rock-salt InAs in Fm-3m, Si substituting for In, 25% Si / MS-B86bl / near-Fermi-level density of states (DOS, window half-width ≈ 0.4 eV): 0.422 states/eV per atom
Sc2Ga3AlN6 in C2/m, (100) slab, t_film = 13.6 Å / DFT (PBEsol) / specific surface energy: 2.19 J m⁻²
TiCu3 in P63/mmc, (0001) surface, 8.3 Å film / r2SCAN meta-GGA / specific surface energy: 1.92 J m⁻²
Zr4CoPd in P4/mcc, (101) surface, 6.2 Å film / HSE12 / electron work function: 3.52 eV
KZnP in P63/mmc / TM / theoretical maximum gap around the Fermi energy: 0.922 eV / theoretical energy separation between the highest filled and lowest empty states: 0.922 eV
Zr2TiS6, neutral S vacancy (next to 1 Ti and 2 Zr) in a sheet, 27-atom cell, from the pure elements / SevenNet-l3i5 (machine-learned potential) / ΔEf: 1.72 eV
Y2Rh2Zn in Immm / r2SCAN meta-GGA / volume: 19.8 Å³/atom
Sc6PAs5 in C2/m, (010) slab, t_film = 5.7 Å / r2SCAN+D3(BJ) / electron work function: 4.33 eV